Computed values

compound, space group, system, functional, remark, result
GaMoRuV, F-43m, "wavelength: 633, thickness: 10", "PBEsol, for the best-conducting or the mean polarisation", -, energy of the lowest plasmon for the best-conducting or the mean polarisation 19.20 eV
BaSrNb2O6, Fm-3m, "wavelength: 633, thickness: 10", "PBEsol, for the best-conducting or the mean polarisation", -, energy of the lowest plasmon for the best-conducting or the mean polarisation 2.09 eV
YPd2In, Fm-3m, -, "r2SCAN, for the best-conducting or the mean polarisation", -, energy of the lowest plasmon for the best-conducting or the mean polarisation 12.04 eV
MgIn2, I4/mmm, -, "r2SCAN, for the best-conducting or the mean polarisation", -, energy of the lowest plasmon for the best-conducting or the mean polarisation 11.37 eV
BaMgHg, P4/nmm, -, "r2SCAN, for the best-conducting or the mean polarisation", -, energy of the lowest plasmon for the best-conducting or the mean polarisation 7.35 eV
Cl5Hg4Zr, Cmmm, "wavelength: 633, thickness: 10", "r2SCAN+rVV10, for the best-conducting or the mean polarisation", -, energy of the lowest plasmon for the best-conducting or the mean polarisation 3.16 eV
RbZr3C2O2, P3m1, "wavelength: 633, thickness: 10", "PBEsol, for the best-conducting or the mean polarisation", -, energy of the lowest plasmon for the best-conducting or the mean polarisation 1.25 eV; photon energy at which transitions between bands give an ε2 of 1 for the best-conducting or the mean polarisation 1.34 eV
AuGeSc, P63mc, "wavelength: 633, thickness: 10", "PBEsol, for the best-conducting or the mean polarisation", above a zero of ε1 at 0.27 eV that is too damped to count, energy of the lowest plasmon for the best-conducting or the mean polarisation 14.00 eV
CaInNSr, Cmcm, -, "r2SCAN+rVV10, for the best-conducting or the mean polarisation", above a zero of ε1 at 0.31 eV that is too damped to count, energy of the lowest plasmon for the best-conducting or the mean polarisation 10.85 eV
BiTeY, P4/nmm, -, "r2SCAN+rVV10, for the best-conducting or the mean polarisation", -, energy of the lowest plasmon for the best-conducting or the mean polarisation 15.94 eV
covellite copper(II) sulfide, P63/mmc, -, "r2SCAN+rVV10, for the best-conducting or the mean polarisation", -, energy of the lowest plasmon for the best-conducting or the mean polarisation 1.78 eV
InLiMg2, Fm-3m, -, "r2SCAN, for the best-conducting or the mean polarisation", -, energy of the lowest plasmon for the best-conducting or the mean polarisation 11.33 eV
AsCsGa, P-6m2, -, "r2SCAN, for the best-conducting or the mean polarisation", -, energy of the lowest plasmon for the best-conducting or the mean polarisation 1.54 eV
AgNaSb, F-43m, -, "r2SCAN, for the best-conducting or the mean polarisation", -, energy of the lowest plasmon for the best-conducting or the mean polarisation 2.32 eV
Pt3Ga2Al3Si, I-4m2, -, "r2SCAN, for the best-conducting or the mean polarisation", -, energy of the lowest plasmon for the best-conducting or the mean polarisation 2.78 eV
CIrLu, P42/mmc, -, "r2SCAN+rVV10, for the best-conducting or the mean polarisation", -, energy of the lowest plasmon for the best-conducting or the mean polarisation 17.74 eV
ScSe2Y, R3m, -, "r2SCAN, for the best-conducting or the mean polarisation", -, energy of the lowest plasmon for the best-conducting or the mean polarisation 17.70 eV
titanium oxybromide, Pmmn, -, "r2SCAN, for the best-conducting or the mean polarisation", -, energy of the lowest plasmon for the best-conducting or the mean polarisation 2.26 eV
CdIn6Rb, P4/mmm, -, "r2SCAN+rVV10, for the best-conducting or the mean polarisation", -, energy of the lowest plasmon for the best-conducting or the mean polarisation 10.26 eV
SrCa3Pd, Aem2, -, "r2SCAN, for the best-conducting or the mean polarisation", -, energy of the lowest plasmon for the best-conducting or the mean polarisation 8.74 eV
CClLu, C2/m, -, "r2SCAN+rVV10, for the best-conducting or the mean polarisation", -, energy of the lowest plasmon for the best-conducting or the mean polarisation 2.77 eV
MgCu2Al, Fm-3m, -, "r2SCAN, for the best-conducting or the mean polarisation", above a zero of ε1 at 1.61 eV that is too damped to count, energy of the lowest plasmon for the best-conducting or the mean polarisation 15.03 eV
Ca2Mo3N7, P-421m, "wavelength: 555, thickness: 200", "r2SCAN, for the best-conducting or the mean polarisation", above a zero of ε1 at 0.65 eV that is too damped to count, energy of the lowest plasmon for the best-conducting or the mean polarisation 12.72 eV
InLiMg, P3m1, -, "r2SCAN, for the best-conducting or the mean polarisation", -, energy of the lowest plasmon for the best-conducting or the mean polarisation 11.30 eV